{"compound": "FeMg5Cd", "space_group": "Ama2", "method": "SevenNet-l3i5 (machine-learned potential)", "remark": "not the ground state", "B0 [GPa]": 43}
{"compound": "Sr2AuSn", "space_group": "Amm2", "method": "PBEsol", "B0 [GPa]": 37}